First-principles data

Calculations on cubic RbKNaBi [F-43m] with SCAN+rVV10 yield a me* of 0.07 m_e.
With HSE06, we obtain for monoclinic SrSe2 [C2/c] a lattice constant a of 9.587 Å, a unit-cell parameter b of 4.756 Å, a cell length c of 8.868 Å, a ρ_calc of 4.615 g/cm³, a mean NN distance of 2.655 Å and a cell angle beta (conventional cell) of 119.1 deg.
Calculations on SrIn2S4 [I422] with rev-vdW-DF2 yield an E_f of -1.1 eV atom⁻¹.
With vdW-DF3-opt1, we obtain for trigonal InAl3N2As2 [P3m1] a DOS within ~0.2 eV of EF of 0.086 states/eV per atom.
With HSE06, we obtain for orthorhombic Pb2CdS3 [Immm] (+4.5% (001) biaxial strain) (remark: without LO-TO splitting) an ω_max(Γ) of 226 cm⁻¹.
With GLLB-SC, we obtain for monoclinic Mg2ZnCdSe4 [Cm] a calculated Eg of 3.0 eV.
With r²SCAN, we obtain for R-Nb2O5 [C2/m] a lattice constant a of 12.90 Å, a unit-cell parameter b of 3.824 Å, a cell length c of 3.982 Å, a ρ_calc of 4.496 g/cm³, a mean NN distance of 1.855 Å and a cell angle beta (conventional cell) of 90.70 deg. When Nb2O5 (phase not stated) is measured, the density is 4.47 g/cm³ (theoretical (fully dense)).
Calculations on monoclinic SrOBr [C2/m] (under an applied pressure of 1.5 GPa) with LDA (remark: without LO-TO splitting) yield an ω_max(Γ) of 846 cm⁻¹.
With N12, we obtain for Al3InAsBi3 [Pmm2] a mean atomic volume of 31 A^3/atom.
With HSE06, we obtain for monoclinic Ir2P2TeS [P2_1] an E_f of -0.7 eV atom⁻¹.
With GGA-PBEsol, we obtain for trigonal TlCdInI6 [P312] a Debye temperature from elastic wave velocities of 99.76 K.
With evGW0@r²SCAN, we obtain for 4H-SnS2 (+3% (0001) biaxial strain) a calculated direct gap Eg,dir of 2.342 eV. When unstrained SnS2 (CdI2 type (C6), P-3m1) is measured, the smallest direct gap is 2.88 eV (direct transition, optical absorption).
Calculations on CsKIn2Cl6 [R3] with PBEsol+D3 yield a highest Γ-point phonon frequency of the simulation cell of 259.2 cm⁻¹.
With RPA@r²SCAN, we obtain for HfTiMoPd [P4mm] an E_f of -0.4 eV atom⁻¹.
With r²SCAN, we obtain for tetragonal Zn2SnSiAs4 [I-42m] (under an applied pressure of 1.5 GPa) (remark: without LO-TO splitting) an ω_max(Γ) of 418 cm⁻¹.
With GGA-PBEsol, we obtain for rhombohedral Mg2CdSn2Te5 [R3m] a me* of 0.54 m_e.